First-principles data

beta-trisilicon tetranitride, substitutional phosphorus impurity at the silicon site (P(Si)), charge -2, spin 1/2, about C1 symmetry, nucleus: Si with 4 N at 1.72 to 1.74 Å, 5.18 Å from the atom with the most spin by PBEsol on HSE06 geometries (remark: this charge is never the stable one; the isotropic part lacks core polarization) → isotropic hyperfine interaction with the ²⁹Si nucleus -7.84 MHz, ²⁹Si dipolar hyperfine coupling T (A∥ = a_iso + 2T) -0.39 MHz
elemental silicon (Si), hydrogen–carbon complex (H(i)–C(i)), charge 0, spin 1/2, about C1 symmetry, nucleus: Si with 4 Si at 2.36 to 2.43 Å, 5.69 Å from the atom with the most spin by DFT-HSE06 (remark: the isotropic part lacks core polarization) → isotropic hyperfine interaction with the ²⁹Si nucleus -70.5 MHz, ²⁹Si dipolar hyperfine coupling T (A∥ = a_iso + 2T) -4.76 MHz
4H-carborundum, vacancy–germanium complex (V(C)–Ge(Si)), 4H polytype, charge -1, spin 1/2, on the hexagonal site of C and the hexagonal site of Si, about C1 symmetry, nucleus: Si with 3 C at 1.88 to 1.91 Å, with the most spin by DD-PBE0 on HSE06 geometries (remark: the isotropic part lacks core polarization) → isotropic hyperfine interaction with the ²⁹Si nucleus -419 MHz, ²⁹Si dipolar hyperfine coupling T (A∥ = a_iso + 2T) -44.0 MHz
quartz (silicon(IV) oxide) in P3221, No. 154, silicon–oxygen divacancy (V(Si)–V(O)), charge -1, spin 1/2, about C1 symmetry, nucleus: Si with 4 O at 1.59 to 1.65 Å, 1.59 Å from the atom with the most spin by DFT-HSE06 (remark: the isotropic part lacks core polarization) → isotropic hyperfine interaction with the ²⁹Si nucleus 24.3 MHz, ²⁹Si dipolar hyperfine coupling T (A∥ = a_iso + 2T) -1.68 MHz
Si2N2O in Cmc21, C on N's site next to a vacancy of O, charge +2, spin 1/2, about C1 symmetry, nucleus: Si with 1 O at 1.62 Å and 3 N at 1.71 to 1.74 Å, 4.46 Å from the atom with the most spin by DD-PBE0 on HSE06 geometries (remark: the isotropic part lacks core polarization) → isotropic hyperfine interaction with the ²⁹Si nucleus -5.34 MHz, ²⁹Si dipolar hyperfine coupling T (A∥ = a_iso + 2T) -0.75 MHz